Computed values

Within r2SCAN+rVV10, ordered BiSeI0.5Cl0.5 (space group P3m1, no. 156) is found to have an energy offset between the first and second valence bands of 0.27 eV.
Within r2SCAN+U, CuPdP2O7 (space group C2/c, no. 15) is found to have an electric field gradient (EFG) V_zz at copper nuclei of -14.2 ×10²¹ V/m², a η_Q(Cu) of 0.09, an unsigned quadrupole coupling constant (QCC) of Cu of 75.5 MHz, a frequency of the uppermost Cu NQR line of 37.8 MHz, an electric field gradient (EFG) V_zz at phosphorus nuclei of 5.25 ×10²¹ V/m² and a η_Q(P) of 0.62.